According to r²SCAN ΔSCF on r²SCAN+rVV10 geometries, a surface Zn atom (bonded to 3 O, and to O of the adsorbate; level with the adsorbate-free surface's top heavy atom; Zn-O 1.93 to 2.07 Å, Zn-adsorbate O 1.94 Å) beside reacted HCOOH (split into CHO2 (on Zn) and H (on O)) on clean wurtzite ZnO(10-10) (coverage 0.75 per nm²) (remark: other products may be lower) has a core-level Zn 2p3/2 binding-energy shift (relative to the substrate's own line) of 0.65 eV, an initial-state part of the Zn 2p3/2 shift (relative to the substrate's own line) of 0.35 eV and a final-state (screening) part of the Zn 2p3/2 shift (relative to the substrate's own line) of 0.30 eV.